Computed values

At the r²SCAN + SOC level, holes in Ba3Ge6O9N4 (P3) (remark: The holes are so heavy that they may hop rather than move in bands, which the calculation assumes) shows a Seebeck coefficient at 900 K (doping 1e+18 per cm³) of 806 μV/K, a Seebeck coefficient at 900 K (doping 1e+19 per cm³) of 608 μV/K, a Seebeck coefficient at 900 K (doping 1e+20 per cm³) of 409 μV/K and a Seebeck coefficient at 900 K (doping 1e+21 per cm³) of 206 μV/K.
At the HSE06 + SOC level, holes in HgCd2S3 (Cmc21) shows a Seebeck coefficient at 900 K (doping 1e+18 per cm³) of 720 μV/K, a Seebeck coefficient at 900 K (doping 1e+19 per cm³) of 522 μV/K, a Seebeck coefficient at 900 K (doping 1e+20 per cm³) of 326 μV/K and a Seebeck coefficient at 900 K (doping 1e+21 per cm³) of 147 μV/K.
According to r²SCAN + SOC, holes in SrMg2FeH8 (P-3m1) (remark: The holes are so heavy that they may hop rather than move in bands, which the calculation assumes) has a Seebeck coefficient at 900 K (doping 1e+18 per cm³) of 903 μV/K, a Seebeck coefficient at 900 K (doping 1e+19 per cm³) of 705 μV/K, a Seebeck coefficient at 900 K (doping 1e+20 per cm³) of 507 μV/K and a Seebeck coefficient at 900 K (doping 1e+21 per cm³) of 309 μV/K.
At the HSE06 level, conduction electrons in DyLiO2 (Pnma, #62) shows a Seebeck coefficient at 900 K (doping 1e+18 per cm³) of -694 μV/K, a Seebeck coefficient at 900 K (doping 1e+19 per cm³) of -496 μV/K, a Seebeck coefficient at 900 K (doping 1e+20 per cm³) of -302 μV/K and a Seebeck coefficient at 900 K (doping 1e+21 per cm³) of -135 μV/K.
According to r²SCAN + SOC, hole-type charge carriers in BiTeCl (P6_3mc, #186) (remark: The undoped crystal's own electrons and holes change the coefficient by 10 μV/K or more up to 10¹⁸ per cm³ at 600 K and up to 10¹⁹ at 900 K, and the second set's often at heavier doping and lower temperature too. Those values, of which some even have their sign reversed, hang on the gap, and on giving electrons and holes the same relaxation time. r2SCAN usually makes a gap too narrow. HSE06 gives these bands a gap of 0.78 eV) has a Seebeck coefficient at 900 K (doping 1e+18 per cm³) of -3 μV/K, a Seebeck coefficient at 900 K (doping 1e+19 per cm³) of 357 μV/K, a Seebeck coefficient at 900 K (doping 1e+20 per cm³) of 207 μV/K and a Seebeck coefficient at 900 K (doping 1e+21 per cm³) of 104 μV/K.
At the HSE06 + SOC level, hole-type charge carriers in ReP3 (Pnma, #62) shows a Seebeck coefficient at 900 K (doping 1e+18 per cm³) of -17 μV/K, a Seebeck coefficient at 900 K (doping 1e+19 per cm³) of 143 μV/K, a Seebeck coefficient at 900 K (doping 1e+20 per cm³) of 226 μV/K and a Seebeck coefficient at 900 K (doping 1e+21 per cm³) of 108 μV/K.
According to HSE06 + SOC, holes in KC6O3NH2Cl2 (P-1) has a Seebeck coefficient at 900 K (doping 1e+18 per cm³) of 720 μV/K, a Seebeck coefficient at 900 K (doping 1e+19 per cm³) of 522 μV/K, a Seebeck coefficient at 900 K (doping 1e+20 per cm³) of 324 μV/K and a Seebeck coefficient at 900 K (doping 1e+21 per cm³) of 125 μV/K.
At the HSE06 + SOC level, electrons in ScTaCo2Sb2 (Pmn21) shows a Seebeck coefficient at 900 K (doping 1e+18 per cm³) of -720 μV/K, a Seebeck coefficient at 900 K (doping 1e+19 per cm³) of -557 μV/K, a Seebeck coefficient at 900 K (doping 1e+20 per cm³) of -361 μV/K and a Seebeck coefficient at 900 K (doping 1e+21 per cm³) of -172 μV/K.
At the r²SCAN + SOC level, electrons in Na4Ti5O12 (C2/m) (remark: The electrons are so heavy that they may hop rather than move in bands, which the calculation assumes) shows a Seebeck coefficient at 900 K (doping 1e+18 per cm³) of -844 μV/K, a Seebeck coefficient at 900 K (doping 1e+19 per cm³) of -646 μV/K, a Seebeck coefficient at 900 K (doping 1e+20 per cm³) of -447 μV/K and a Seebeck coefficient at 900 K (doping 1e+21 per cm³) of -250 μV/K.
At the HSE06 + SOC level, conduction electrons in Cu3K3P2 (R-3m, #166) shows a Seebeck coefficient at 900 K (doping 1e+18 per cm³) of -664 μV/K, a Seebeck coefficient at 900 K (doping 1e+19 per cm³) of -466 μV/K, a Seebeck coefficient at 900 K (doping 1e+20 per cm³) of -273 μV/K and a Seebeck coefficient at 900 K (doping 1e+21 per cm³) of -112 μV/K.
According to r²SCAN + SOC, conduction electrons in BiSrO2I (Cmcm, #63) has a Seebeck coefficient at 900 K (doping 1e+18 per cm³) of -689 μV/K, a Seebeck coefficient at 900 K (doping 1e+19 per cm³) of -490 μV/K, a Seebeck coefficient at 900 K (doping 1e+20 per cm³) of -293 μV/K and a Seebeck coefficient at 900 K (doping 1e+21 per cm³) of -109 μV/K.
According to HSE06 + SOC, electrons in AuP (Imma) has a Seebeck coefficient at 900 K (doping 1e+18 per cm³) of -527 μV/K, a Seebeck coefficient at 900 K (doping 1e+19 per cm³) of -336 μV/K and a Seebeck coefficient at 900 K (doping 1e+20 per cm³) of -167 μV/K.
At the HSE06 + SOC level, electrons in Ag2TeS (Cmc21) shows a Seebeck coefficient at 900 K (doping 1e+18 per cm³) of -55 μV/K, a Seebeck coefficient at 900 K (doping 1e+19 per cm³) of -60 μV/K, a Seebeck coefficient at 900 K (doping 1e+20 per cm³) of -99 μV/K and a Seebeck coefficient at 900 K (doping 1e+21 per cm³) of -65 μV/K.
According to r²SCAN + SOC, conduction electrons in MgCs2H4 (I4/mmm, #139) has a Seebeck coefficient at 900 K (doping 1e+18 per cm³) of -688 μV/K, a Seebeck coefficient at 900 K (doping 1e+19 per cm³) of -490 μV/K, a Seebeck coefficient at 900 K (doping 1e+20 per cm³) of -297 μV/K and a Seebeck coefficient at 900 K (doping 1e+21 per cm³) of -130 μV/K.
According to r²SCAN + SOC, conduction electrons in Te2SeO7 (Pmn2_1, #31) has a Seebeck coefficient at 900 K (doping 1e+18 per cm³) of -775 μV/K, a Seebeck coefficient at 900 K (doping 1e+19 per cm³) of -577 μV/K, a Seebeck coefficient at 900 K (doping 1e+20 per cm³) of -379 μV/K and a Seebeck coefficient at 900 K (doping 1e+21 per cm³) of -182 μV/K.
According to r²SCAN + SOC, hole-type charge carriers in TaO5As (P4/n, #85) has a Seebeck coefficient at 900 K (doping 1e+18 per cm³) of 884 μV/K, a Seebeck coefficient at 900 K (doping 1e+19 per cm³) of 686 μV/K, a Seebeck coefficient at 900 K (doping 1e+20 per cm³) of 488 μV/K and a Seebeck coefficient at 900 K (doping 1e+21 per cm³) of 290 μV/K.
At the HSE06 + SOC level, electrons in Mg2Mo3O8 (P63mc) (remark: The electrons are so heavy that they may hop rather than move in bands, which the calculation assumes) shows a Seebeck coefficient at 900 K (doping 1e+18 per cm³) of -848 μV/K, a Seebeck coefficient at 900 K (doping 1e+19 per cm³) of -650 μV/K, a Seebeck coefficient at 900 K (doping 1e+20 per cm³) of -451 μV/K and a Seebeck coefficient at 900 K (doping 1e+21 per cm³) of -251 μV/K.
According to r²SCAN + SOC, hole-type charge carriers in pyrochlore Sn2Lu2O7 has a Seebeck coefficient at 900 K (doping 1e+18 per cm³) of 858 μV/K, a Seebeck coefficient at 900 K (doping 1e+19 per cm³) of 659 μV/K, a Seebeck coefficient at 900 K (doping 1e+20 per cm³) of 461 μV/K and a Seebeck coefficient at 900 K (doping 1e+21 per cm³) of 264 μV/K.
At the r²SCAN + SOC level, electrons in Cu2ZnSiSe4 (I-4) shows a Seebeck coefficient at 900 K (doping 1e+18 per cm³) of -405 μV/K, a Seebeck coefficient at 900 K (doping 1e+19 per cm³) of -222 μV/K and a Seebeck coefficient at 900 K (doping 1e+20 per cm³) of -121 μV/K.
At the r²SCAN + SOC level, hole-type charge carriers in Nb2BaO6 (Pmma, #51) shows a Seebeck coefficient at 900 K (doping 1e+18 per cm³) of 829 μV/K, a Seebeck coefficient at 900 K (doping 1e+19 per cm³) of 630 μV/K, a Seebeck coefficient at 900 K (doping 1e+20 per cm³) of 432 μV/K and a Seebeck coefficient at 900 K (doping 1e+21 per cm³) of 234 μV/K.
At the HSE06 level, hole-type charge carriers in Bi2ErO4Cl (P4/mmm, #123) shows a Seebeck coefficient at 900 K (doping 1e+18 per cm³) of 731 μV/K, a Seebeck coefficient at 900 K (doping 1e+19 per cm³) of 533 μV/K, a Seebeck coefficient at 900 K (doping 1e+20 per cm³) of 338 μV/K and a Seebeck coefficient at 900 K (doping 1e+21 per cm³) of 163 μV/K.
At the HSE06 + SOC level, conduction electrons in Al2Zn3S6 (R3, #146) shows a Seebeck coefficient at 900 K (doping 1e+18 per cm³) of -474 μV/K, a Seebeck coefficient at 900 K (doping 1e+19 per cm³) of -283 μV/K and a Seebeck coefficient at 900 K (doping 1e+20 per cm³) of -148 μV/K.
At the HSE06 + SOC level, conduction electrons in AlGaP2 (R3m, #160) shows a Seebeck coefficient at 900 K (doping 1e+18 per cm³) of -643 μV/K, a Seebeck coefficient at 900 K (doping 1e+19 per cm³) of -445 μV/K, a Seebeck coefficient at 900 K (doping 1e+20 per cm³) of -253 μV/K and a Seebeck coefficient at 900 K (doping 1e+21 per cm³) of -109 μV/K.
According to r²SCAN + SOC, electrons in CrGa4 (Im-3m) (remark: The undoped crystal's own electrons and holes change the coefficient by 10 μV/K or more up to 10²⁰ per cm³ at 300 K, up to 10²⁰ at 600 K and up to 10²⁰ at 900 K, and the second set's often at heavier doping and lower temperature too. Those values, of which some even have their sign reversed, hang on the overlap, and on giving electrons and holes the same relaxation time. HSE06 gives these bands no gap) has a Seebeck coefficient at 900 K (doping 1e+18 per cm³) of 23 μV/K, a Seebeck coefficient at 900 K (doping 1e+19 per cm³) of 22 μV/K, a Seebeck coefficient at 900 K (doping 1e+20 per cm³) of 11 μV/K and a Seebeck coefficient at 900 K (doping 1e+21 per cm³) of -49 μV/K.